Q: What does HSE06-D3(BJ)//r2SCAN+rVV10 give for the reaction O-H* + MoCl5 → O-MoCl4* + HCl at a full inhibitor layer of butylphosphonic acid (bound by BuPO3H2 + OH* → PC4H10O3* + H2O; 3.4 per nm²), less one molecule per cell, on amorphous TiO₂ with 4.1×10¹⁴ OH/cm² (1.46 nm² supercell) (remark: not checked against measurements; one patch of a glass that a learned potential made; the reference layer relaxed to a lower form)?
A: The reaction energy between isolated reactants and isolated products is 0.82 eV.

Q: What does ωB97M-V//r2SCAN+rVV10 with a CCSD(T) cluster correction give for the reaction O-H* + SiMe2(NMe2)2 → O-SiMe2(NMe2)* + HNMe2 (SiMe2(NMe2)2 = bis(dimethylamino)dimethylsilane) on amorphous SiO₂ with a methylated surface, used as a model of SiOCH, having 2.8 Si-CH₃ and 1.4 OH per square nanometer (1.45 nm² supercell) (remark: not checked against measurements; one patch of a glass that a learned potential made; the slab may have a lower form)?
A: The energy of the adsorbed products relative to the separated reactants is -1.62 eV, the reaction energy between isolated reactants and isolated products is -1.16 eV and the energy of desorption of the volatile product is 0.46 eV.